Computed values

Task: estimate the r2SCAN with the gap of HSE06, with independent particles result for SrLaNb2O3N3 in Pmc21, #26.
Answer: maximum principal index of refraction at λ = 633 nm 2.75